First-principles data

With DFT-PBEsol, we obtain for ordered Hf0.5Zr0.5S2 [#164] (-3% uniaxial strain along [1-100]) a me* of 0.47 m0.
Calculations on LaScB2Se6 [R-3] with SCAN yield a me* of 1.05 m0.
With GFN1-xTB (tight binding), we obtain for ordered Ge0.125Si0.875C [#156] (+2% uniaxial strain along [0001], other dimensions held) a me* of 0.60 m0.
With DFT-PBEsol, we obtain for ScLiZr2O6 [I-42m] (remark: doubtful) a me* of 1.98 m0.
With DFT-PBEsol, we obtain for Cu2InGaO4 [P2/m] a me* of 0.49 m0.
With LDA+U, we obtain for Pb3SnTi2O9 [#8] (+1% uniaxial strain along [010]) (remark: doubtful: the cell may not be fully relaxed) a me* of 0.43 m0.
Calculations on MgIn2TiS6 [#146] with DFT-PBEsol (remark: doubtful) yield a me* of 0.40 m0.
Calculations on TiO2 [#180] (+2% biaxial strain in the (10-10) plane, other dimensions held) with DFT-PBE (remark: doubtful) yield a me* of 1.18 m0. As measured, unstrained TiO2 (anatase, I41/amd) has an electron mass of 1 m_e (approximate).
With DFT (LDA), we obtain for SnPbZr2O6 [Pmm2] a me* of 0.36 m0.
With rev-vdW-DF2, we obtain for ordered Sc0.4Ga0.2Al0.4N [#12] a me* of 0.47 m0.
With DFT-PBEsol, we obtain for ZnSc2GeO6 [#87] (on the lattice of ZnGa2GeO6) a me* of 2.02 m0.
With rev-vdW-DF2, we obtain for InGaAlP3 [#8] (+0.8% biaxial strain in the (100) plane) a me* of 0.12 m0.
With DFT (LDA), we obtain for β-MgCl2 (+1.5% biaxial strain in the (0001) plane) a me* of 0.35 m0.
Calculations on NaBr [#221] with PW91 yield a me* of 0.29 m0.
With DFT-r2SCAN, we obtain for TaVMoO8 [#8] (-1% uniaxial strain along [001]) a me* of 1.21 m0.
With DFT-PBE, we obtain for ScTaO4 [#115] (remark: doubtful) a me* of 0.68 m0.
Calculations on ordered MoSe1.5Te0.5 [#156] (+1.6% biaxial strain in the (0001) plane) with DFT (LDA) (remark: doubtful) yield a me* of 0.68 m0.
With WC, we obtain for NaAuBr2 [#166] a me* of 0.24 m0.
Calculations on PbZnI4 [#156] (+2.4% biaxial strain in the (0001) plane) with PBE+D3(BJ) yield a me* of 0.51 m0.
Calculations on delafossite LuAgO2 [R-3m] with DFT-PBE yield a me* of 0.50 m0.
With SCAN, we obtain for ordered GeZr0.5Hf0.5O3 [#38] a me* of 0.56 m0.
With DFT (LDA), we obtain for In2GaAlO6 [Cm] (+3% biaxial strain in the (001) plane) a me* of 0.22 m0.
Calculations on ZrGe3O8 [#21] (-1% biaxial strain in the (100) plane) with DFT-PBE yield a me* of 0.36 m0.
With SCAN, we obtain for TaSbO5 [Amm2] a me* of 0.47 m0.
Calculations on ilmenite-type MnGeO3 (-1% uniaxial strain along [0001]) with DFT-PBEsol yield a me* of 0.31 m0.
Calculations on KLaHf2O6 [Amm2] with DFT-PBE (remark: doubtful) yield a me* of 0.78 m0.
Calculations on KO4I [F-43m] with PBE+D3 yield a me* of 0.57 m0.
With revPBE, we obtain for Y3BiO4Se2 [Amm2] (+1% biaxial strain in the (010) plane) a me* of 0.96 m0.
With WC, we obtain for GaAl2As3 [#156] a me* of 0.06 m0.
With DFT-PBEsol, we obtain for AlBN2 [#156] (+2% biaxial strain in the (0001) plane) (remark: doubtful) a me* of 0.49 m0.
With rSCAN, we obtain for ScInAl2N4 [P3m1] (-2.25% biaxial strain in the (11-20) plane, other dimensions held) a me* of 0.33 m0.
With DFT-PBEsol, we obtain for AlPb2TaO6 [Pmm2] (on the lattice of ScPb2TaO6) a me* of 0.40 m0.